DFT results

Calculations on a complex of a substitutional antimony impurity and a silicon self-interstitial (Sb_Si–Siᵢ) in c-silicon (net spin moment of 0 μB for the +1 charge state and 1 μB for the 0, metastable (not ground-state) structure at +1 and 0) with HSE06 hybrid DFT (remark: from an extrapolated curve; such barriers missed their lab check, and real ones can be far lower) yield a classical electron trapping barrier from configuration-coordinate potential energy curves, defect charge +1 before capture of 0.12 eV.
With HSE06 hybrid DFT, we obtain for Pt on In's site in InAl7N8 (Cm) (an ordered alloy) a minimum Pt–N interatomic distance in charge state +2 of 1.96 angstrom, a Pt off-site displacement, q = +2 of 0.14 angstrom, a minimum Pt–N interatomic distance in charge state +1 of 1.99 angstrom, a Pt off-site displacement, q = +1 of 0.06 angstrom, a minimum Pt–N interatomic distance in charge state 0 of 2.06 angstrom and a Pt off-site displacement, q = 0 of 0.06 angstrom.
With r2SCAN+rVV10, we obtain for t-phase Hf₀.₅Zr₀.₅O₂ (space group P42/nmc) with 3.12 cation% Sr and 6.25 cation% Ta (zero stress, one Zr₁₅Hf₁₄Ta₂SrO₆₄ special quasirandom structure (SQS)) (remark: the tetragonal cell is distorted, and is tetragonal only on average) an effective CN of Ta of 5.5, an average bond length lav of Ta of 1.974 angstrom, an effective CN of Hf of 6.7, an average bond length lav of Hf of 2.135 angstrom, an effective CN of Zr of 6.9 and an average bond length lav of Zr of 2.159 angstrom.
With DD-PBE0 on HSE06 geometries, we obtain for a complex of carbon on the silicon site and nitrogen incorporated on the carbon sublattice (CSi–NC) in 3C-silicon carbide (3C polytype, charge 0, spin 1/2, about C3v symmetry, nucleus: C with 4 Si at 1.88 to 1.89 Å, 5.12 Å from the atom with the most spin) a ¹³C isotropic hyperfine parameter a_iso of 11.3 MHz, an axial component b of the carbon-13 hyperfine tensor (A∥ = a + 2b) of 0.12 MHz and a net spin within the atom's Voronoi cell of 0.003 electrons.
With r2SCAN+rVV10, we obtain for the reaction Cd* + F* + SiH4(g) → CdH* + SiH3F(g) at a top Cd atom (originally bonded to 7 F) on CdF₂ (111) (in-plane supercell area: 1.50 nm2) (remark: not checked against measurements; a state may be metastable) a ligand uptake energy (negative = exothermic) of 0.33 eV.
With DD-PBE0 on HSE06 geometries, we obtain for a substitutional lithium impurity (LiC) in carbon (C) (Fd3̄m, #227) (charge +1, spin 1, about C3v symmetry, nucleus: C with 4 C at 1.47 to 1.55 Å, 1.47 Å from the atom with the most spin, mean of 6 alike) (remark: may be spin-contaminated) a ¹³C isotropic hyperfine parameter a_iso of -8.03 MHz, an axial component b of the carbon-13 hyperfine tensor (A∥ = a + 2b) of 1.27 MHz and a net spin within the atom's Voronoi cell of 0.008 electrons.
Calculations on a complex of nitrogen incorporated on the oxygen sublattice and tungsten incorporated on the hafnium sublattice (NO–WHf) in ordered Hf₀.₅Zr₀.₅O₂ (Pc, #7) (polar orthorhombic phase, Hf and Zr in alternate (001) planes, charge 0, spin 1/2, on the O site with 2 Hf and 1 Zr at a mean 2.11 Å, about C1 symmetry, nucleus: Zr with 7 O at 2.04 to 2.28 Å, 3.4 Å from the atom with the most spin) with DD-PBE0 on HSE06 geometries (remark: not checked against measurements) yield a ⁹¹Zr quadrupole coupling constant CQ of -21.8 MHz.
With DFT (PBEsol), we obtain for TiN (Fm-3m) (in shear on (111) along [11-2], other stresses relaxed) a shear component of the Cauchy stress at an imposed shear strain of 1.4% of 3.20 GPa, a shear component of the Cauchy stress at an imposed shear strain of 3.5% of 7.89 GPa, a shear component of the Cauchy stress at an imposed shear strain of 7% of 15.5 GPa, a shear component of the Cauchy stress at an imposed shear strain of 10.5% of 22.9 GPa and a shear component of the Cauchy stress at an imposed shear strain of 14% of 29.5 GPa.